DFT-PBEsol gives a Br-on-Te substitution (Br_Te) (next to 1 Cd and 3 Mn) in CdMnTe2 (space group Cm) (1-in-16 replacement) a lattice parameter a of 7.679 Å, a cell parameter along the b axis of 4.494 Å, a lattice constant c of 7.752 Å, an avg. dopant–NN distance (4 neighbors) of 2.806 Å and a volumetric strain based on volume per atom of -0.335 %.